crystal & symmetry & case & method & remark & result \\
\hline
step Ru(acac)2(CO)₂* → Ru(CH₃C(O)CHC(CH₂)O)(acac)(CO)₂* + H* on the (0001) face of ruthenium precovered by 7.5 O atoms per nm² & - & 1.59 nm² cell, acac: acetylacetonate & harmonic transition-state theory on optB88-vdW//rev-vdW-DF2 & the same calculation in rev-vdW-DF2 missed its lab check on clean surfaces' barriers; any barrier to entering the layer is left out; may be too fast, as any rise to the separated fragments isn't counted & log₁₀ of the reaction probability per gas-surface collision at 300 °C, without blocking by the layer 0.0 \\
a Ga vacancy near the interface of pseudomorphic Al0.25Ga0.75N on GaN(0001) & - & 1.6 Å into the GaN from interface 2, the N face, (000-1), of GaN against Al0.25Ga0.75N, at a site bonded to 4 N, Fermi level at the VBM of GaN, against α-Ga & hybrid DFT (HSE06) & one site in one model; a broken-symmetry spin state; a hybrid's energy for a metal is a doubtful reference; not checked against measurements & E_f (q = +1) 7.18 eV \\
clean (111) surface of Cu₂O following HBr adsorption to a coverage of 4.8 molecules/nm² & - & 1.24 nm^2 surface supercell & r2SCAN+rVV10 & a rebuilt layer, which a real surface needn't reach & mean net atomic charge (Bader) before modification, surface Cu that gains 1 added Br neighbours 0.51 e; post-modification mean Bader charge of surface Cu bound to 1 added Br 0.46 e; mean length of the intact back bonds to Cu, O before the modification (surface Cu bonded to 1 Br of the added atoms) 2.425 Å; mean length of the intact back bonds to Cu, O after the modification (surface Cu bonded to 1 Br of the added atoms) 2.558 Å \\
wurtzite aluminium nitride & P6₃mc & substitutional Ti on the Al site neighboring substitutional Ge on the Al site, charge -1, spin 1/2, about Cs symmetry, nucleus: Al with 4 N at 1.80 to 1.91 Å, 3.05 Å from the atom with the most spin, mean of 2 alike & hybrid DFT (HSE06) & the isotropic part lacks core polarization & ²⁷Al Fermi contact coupling A_iso -1.64 MHz; ²⁷Al dipolar hyperfine coupling b (A∥ = a_iso + 2b) 0.57 MHz \\